| crystal | system | theory | remark | result |
|---|---|---|---|---|
| amorphous HfO2 with 6.7 OH/nm² | reaction [C5H13O2Si]* + MoCl5 → Cl* + [C5H13O2Si]MoCl4* at a full inhibitor layer of trimethoxy(propyl)silane (bound by Si(nPr)(OMe)3 + H* → SiC5H13O2* + CH4O; 2.5 per nm²), surface cell area 1.19 nm², p = 10 Pa | transition-state theory on r²SCAN+rVV10 | not checked against measurements; an unconfirmed saddle; one patch of a glass that a learned potential made; with estimated vibrations | lg(A/s⁻¹) for the forward reaction of the adsorbed reactant, T = 400 °C 10.7; log10 of the surface reaction rate constant relative to the adsorbed state, k in s⁻¹, T = 400 °C 2.9 |
| bare W(110) | reaction Hf(MeCp)2Me2 → Hf(MeCp)Me2* + MeCp* (Hf(MeCp)2Me2 = dimethylbis(methylcyclopentadienyl)hafnium) at a full inhibitor layer of bis(dimethylamino)dimethylsilane (bound by SiMe2(NMe2)2 → SiC4H12N* + C2H6N*; 1.3 per nm²), 1.48 nm² cell, gas at 10 Pa | transition-state theory on optB88-vdW//r²SCAN+rVV10 | not checked against measurements; from a constrained structure, not a true saddle; the inhibitors move aside, over an unknown barrier; with estimated vibrations | log10 of the surface reaction rate constant relative to the adsorbed state, k in s⁻¹, T = 250 °C -35.1 |
| clean ruthenium (0001) surface | tetraisopropoxohafnium adsorbed on a full inhibitor layer of (dimethylamino)trimethylsilane (bound by SiMe3(NMe2) → SiC5H14N* + ½ H2; 1.9 per nm²), 1.57 nm² of surface per supercell | optB88-vdW//r²SCAN+rVV10 | not checked against measurements | energy of molecular adsorption, with negative values meaning bound -1.11 eV |
| methylated amorphous SiO2 (a model of SiOCH), with 2.8 Si-CH3 and 1.4 OH per nm², carrying the product of O-H* + Ru(EtCp)(NC4H4) → O-Ru(EtCp)* + pyrrole | H2 adsorbed, 1.45 nm² cell, gas at 10 Pa | transition-state theory on rev-vdW-DF2//r²SCAN+rVV10 | not checked against measurements; one patch of a glass that a learned potential made; the reference surface relaxed to a lower form; the slab may have a lower form | log10 of the fractional coverage of physisorbed or chemisorbed intact molecules in equilibrium with the gas at 250 °C, not counting reactions -6.5 |